At the rev-vdW-DF2//r2SCAN+rVV10 level, the reaction C8H20NSi* → CH2* + C7H18NSi* at a full inhibitor layer of (tert-butyl)(dimethylamino)dimethylsilane (bound by SiMe2(tBu)(NMe2) → SiC8H20N* + ½ H2; 1.9 per nm²) on bare Ru(0001) (1.57 nm² cell) (remark: r2SCAN+rVV10 missed its lab check on layers' densities and losses; other bonds change too) shows an activation barrier of 0.49 eV. According to HSE06-D3(BJ)//r2SCAN+rVV10, the reaction Mo(cht)(CO)2* + H2 → Mo(cht)(CO)2(H2) (which leaves the surface) on AlN(0001), with NH2 on three in four of the top Al atoms and NH3 on the rest, carrying the product of Mo(cht)(CO)3 → Mo(cht)(CO)2* + CO (slab cell with a surface area of 1.00 nm²) (remark: not checked against measurements; a higher saddle may lie on the way; an unconfirmed saddle; the polar slab has an unscreened field) has an activation barrier (from the adsorbed state) of 0.69 eV and a transition-state energy (relative to the separated reactants) of 0.59 eV. At the rev-vdW-DF2//r2SCAN+rVV10 level, the reaction Ru(acac)2(CO)2 → C12H13O6Ru* + H* (by C-H scission; Ru(acac)2(CO)2 = bis(acetylacetonato)dicarbonylruthenium) on bare Mo(110) (1.54 nm² cell) (remark: r2SCAN+rVV10 missed its lab check on barriers; a lower path may exist; the adsorbed molecule has a nearly broken bond) shows an activation barrier (from the adsorbed state) of 0.47 eV. At the optB88-vdW//r2SCAN+rVV10 level, the reaction Cl* + Si3H8 → H* + SiH(SiH3)2Cl on Si(100)-(2×1), with one Cl on each dimer atom (1.18 nm² cell) (remark: r2SCAN+rVV10 missed its lab check on barriers) shows an activation barrier (from the adsorbed state) of 1.57 eV and a transition-state energy (relative to the separated reactants) of 1.11 eV. According to rev-vdW-DF2//r2SCAN+rVV10, the reaction [C5H7O2]* + Ru(cymene)(chd) → [C5H7O2]Ru(cymene)* + chd (Ru(cymene)(chd) = (1,3-cyclohexadiene)(p-cymene)ruthenium) at a full inhibitor layer of acetylacetone (enol) (bound by Hacac → C5H7O2* + ½ H2; 3.4 per nm²) on bare TiN(100) (1.78 nm² cell) (remark: not checked against measurements; from a constrained structure, not a true saddle; its electronic state is in doubt) has an activation barrier (from the adsorbed state) of 5.62 eV. According to r2SCAN+rVV10, the reaction O-H* + MoO2Cl2 → O-MoOCl2(OH)* on rutile SnO2(110) with 4.7 nm⁻² terminal OH and 4.7 nm⁻² bridging OH (slab cell with a surface area of 1.29 nm²) (remark: this method missed its lab check on barriers; a lower path may exist; other bonds change too; sensitive to the slab's thickness) has an activation barrier (from the adsorbed state) of 0.54 eV and a transition-state energy (relative to the separated reactants) of -0.50 eV. According to r2SCAN+rVV10, the reaction Ge-H* + SiH3Cl → Ge-SiH3* + HCl on (2×1)-reconstructed Si0.5Ge0.5(100) with each dimer atom capped by one H (slab cell with a surface area of 1.22 nm²) (remark: this method missed its lab check on barriers; one random arrangement of the alloy) has an activation barrier (from the adsorbed state) of 1.72 eV and a transition-state energy (relative to the separated reactants) of 1.44 eV. At the r2SCAN+rVV10 level, the reaction Ru(EtCp)2 → C14H17Ru* + H* (by C-H scission; Ru(EtCp)2 = bis(ethylcyclopentadienyl)ruthenium) on Ru(0001) surface covered by disordered RuO2 with 3.8 OH/nm² (Ru native-oxide model) (slab cell with a surface area of 1.57 nm²) (remark: this method missed its lab check on barriers; an approximate top, which may be no true saddle; one patch of a glass that a learned potential made) shows an activation barrier (from the adsorbed state) of 0.87 eV and a transition-state energy (relative to the separated reactants) of -0.42 eV.